{"formula": "zinc-blende GaAs", "sg": "F-43m", "case": "Si substituting for Ga, 1 in 16", "xc": "WC", "remark": "doubtful", "energy of substitution [eV]": 1.32}
{"formula": "ordered Sc0.6In0.4N", "sg": "C2/m", "case": "titanium incorporated on the scandium sublattice (Ti_Sc) (site 1 of 2), substitution level 1/9", "xc": "optB88-vdW", "remark": "doubtful: it includes the strain energy of another functional's geometry", "energy of substitution [eV]": 1.59}
{"formula": "PtPdTe2S2", "sg": "Pm", "case": "chlorine incorporated on the sulfur sublattice (Cl_S) (next to 2 Pd and 1 Pt), substitution level 1/8", "xc": "PET-OMat-S (machine-learned potential)", "remark": "doubtful: it includes the strain energy of another functional's geometry", "energy of substitution [eV]": -0.45}
{"formula": "TiNb3Al2C2", "sg": "P3m1", "case": "phosphorus incorporated on the carbon sublattice (P_C) (next to 6 Nb), substitution level 1/8", "xc": "PET-OMAD-S (machine-learned potential)", "energy of substitution [eV]": 1.35}
{"formula": "ordered Ag2S0.5Se0.5", "sg": "Amm2", "case": "antimony incorporated on the sulfur sublattice (Sb_S), substitution level 1/4", "xc": "PBE+D3(BJ)", "remark": "doubtful: it includes the strain energy of another functional's geometry", "energy of substitution [eV]": 1.46}
{"formula": "Sn2Si3C4Ge", "sg": "Cm", "case": "B substituting for C (site 3 of 4), 1 in 12", "xc": "SevenNet-0 (machine-learned potential)", "energy of substitution [eV]": -0.18}
{"formula": "ordered SbAsSe1.5Te1.5", "sg": "Cm", "case": "phosphorus incorporated on the selenium sublattice (P_Se) (site 1 of 3), substitution level 1/9", "xc": "PBE+D3", "remark": "doubtful: it includes the strain energy of another functional's geometry", "energy of substitution [eV]": 1.11}
{"formula": "GeSi4C", "sg": "P3m1", "case": "arsenic incorporated on the germanium sublattice (As_Ge), substitution level 1/4", "xc": "DFT-r2SCAN", "energy of substitution [eV]": 0.32}
{"formula": "Ga4P3As", "sg": "R-3m", "case": "Si substituting for As, 1 in 4", "xc": "PBE+D3", "energy of substitution [eV]": 0.99}
{"formula": "KCd13", "sg": "Fm-3c", "case": "In substituting for Cd (12-fold site), 1 in 26", "xc": "RPBE", "remark": "doubtful: it includes the strain energy of another functional's geometry", "energy of substitution [eV]": 0.40}
{"formula": "GeP", "case": "silicon incorporated on the phosphorus sublattice (Si_P) (site 1 of 3) in a sheet, substitution level 1/18", "xc": "PBE+D3", "remark": "doubtful: it includes the strain energy of another functional's geometry", "energy of substitution [eV]": 1.53}
{"formula": "HfNI", "case": "selenium incorporated on the iodine sublattice (Se_I) in a sheet, substitution level 1/8", "xc": "DFT-PBE", "remark": "doubtful", "energy of substitution [eV]": 0.80}
{"formula": "β-MgCl2", "sg": "P-3m1", "case": "S substituting for Cl, under +1% of biaxial strain in the (0001) plane, 1 in 36", "xc": "PBEsol+D3(BJ)", "remark": "doubtful: it includes the strain energy of another functional's geometry", "energy of substitution [eV]": 3.06}
{"formula": "BaRh2", "sg": "Fd-3m", "case": "Rb substituting for Ba, 1 in 8", "xc": "DFT-r2SCAN", "energy of substitution [eV]": 2.38}
{"formula": "CaHf2O5", "sg": "Cmcm", "case": "nitrogen incorporated on the oxygen sublattice (N_O) (next to 2 Ca and 2 Hf), substitution level 1/20", "xc": "LAK", "remark": "doubtful: it includes the strain energy of another functional's geometry", "energy of substitution [eV]": 5.62}
{"formula": "2H-MoSe2", "case": "bismuth incorporated on the molybdenum sublattice (Bi_Mo), +3% biaxial strain in the (0001) plane, 1/8 doping", "xc": "DFT (LDA)", "remark": "doubtful: it includes the strain energy of another functional's geometry", "energy of substitution [eV]": 4.48}
{"formula": "Hf2TiC3", "sg": "P-3m1", "case": "zirconium incorporated on the titanium sublattice (Zr_Ti), substitution level 1/4", "xc": "DFT-PBEsol", "energy of substitution [eV]": -0.03}
{"formula": "ordered Sn0.125Ge0.75Si0.125", "sg": "P3m1", "case": "antimony incorporated on the tin sublattice (Sb_Sn), substitution level 1/4", "xc": "r2SCAN+rVV10", "remark": "doubtful: it includes the strain energy of another functional's geometry", "energy of substitution [eV]": 0.58}
{"formula": "YScInN3", "sg": "P3m1", "case": "Sn substituting for Sc, 1 in 4", "xc": "SCAN", "remark": "doubtful: it includes the strain energy of another functional's geometry", "energy of substitution [eV]": 5.74}
{"formula": "HCdOCl", "sg": "P63mc", "case": "S substituting for Cl, 1 in 8", "xc": "DFT-r2SCAN", "energy of substitution [eV]": 2.96}
{"formula": "In2Ga2SSe3", "sg": "P3m1", "case": "Ge substituting for Ga (next to 1 In and 3 Se), under +1% of biaxial strain in the (0001) plane (on the ordered crystal's own axes), 1 in 8", "xc": "DFT-PBE", "remark": "doubtful: it includes the strain energy of another functional's geometry", "energy of substitution [eV]": 1.37}
{"formula": "CoNiSi2", "sg": "Pmc21", "case": "gallium incorporated on the silicon sublattice (Ga_Si) (next to 4 Co, 2 Ni and 2 Si), substitution level 1/16", "xc": "DFT-r2SCAN", "energy of substitution [eV]": 0.70}
{"formula": "SnSi3", "sg": "R-3m", "case": "Al substituting for Sn, 1 in 8", "xc": "DFT-PBEsol", "energy of substitution [eV]": -0.05}
{"formula": "ordered GaSe0.75S0.25", "sg": "P3m1", "case": "germanium incorporated on the gallium sublattice (Ge_Ga) (site 1 of 4), substitution level 1/16", "xc": "PET-OMat-S+D3(BJ) (machine-learned potential)", "energy of substitution [eV]": 1.33}
{"formula": "rutile-type CoF2", "case": "indium incorporated on the cobalt sublattice (In_Co), -1.6% biaxial strain in the (001) plane, 1/8 doping", "xc": "DFT-PBEsol", "energy of substitution [eV]": -1.09}
{"formula": "CoNi3Si8", "sg": "Cmmm", "case": "gold incorporated on the nickel sublattice (Au_Ni) (site 1 of 2), substitution level 1/6", "xc": "DFT-r2SCAN", "remark": "doubtful: it includes the strain energy of another functional's geometry", "energy of substitution [eV]": 2.81}
{"formula": "Zr2CS MAX phase", "case": "boron incorporated on the carbon sublattice (B_C), substitution level 1/8", "xc": "PET-OMat-S (machine-learned potential)", "energy of substitution [eV]": 0.63}
{"formula": "TaV4Mo", "sg": "F-43m", "case": "iron incorporated on the vanadium sublattice (Fe_V), substitution level 1/16", "xc": "DFT-PBE", "remark": "doubtful: it includes the strain energy of another functional's geometry", "energy of substitution [eV]": -0.29}
{"formula": "Na3SbSeS3", "sg": "R3m", "case": "molybdenum incorporated on the antimony sublattice (Mo_Sb), substitution level 1/4", "xc": "DFT-r2SCAN", "energy of substitution [eV]": -0.60}
{"formula": "ZrGe3Si2N8", "sg": "Imm2", "case": "bismuth incorporated on the germanium sublattice (Bi_Ge) (6-fold site), substitution level 1/6", "xc": "DFT-PBE", "energy of substitution [eV]": 4.30}
{"formula": "beta-Si3N4", "case": "germanium incorporated on the silicon sublattice (Ge_Si), substitution level 1/12", "xc": "DFT-PBE", "energy of substitution [eV]": 2.56}
{"formula": "Ta2O5", "sg": "Cmmm", "case": "zirconium incorporated on the tantalum sublattice (Zr_Ta), substitution level 1/8", "xc": "DFT-PBE", "energy of substitution [eV]": 0.67}